Calculated properties

Crystal & Space group & Case & Functional & Result \\
\hline
B1 InN & - & - & PET-OMat-S (machine-learned potential) & Hill-averaged shear modulus G$_H$ 90.39 GPa; polycrystalline Young's modulus (Hill) 225.9 GPa; elastic stiffness coefficient c$_{11}$ 232.4 GPa; elastic stiffness coefficient c$_{12}$ 109.2 GPa; elastic stiffness coefficient c$_{44}$ 116.9 GPa \\
monoclinic ordered Sc$_{0.75}$In$_{0.25}$N & C2/m & (001)-plane biaxial strain: +0.75% & PET-OMat-S (machine-learned potential) & atomic volume 12.0 Å^3/atom \\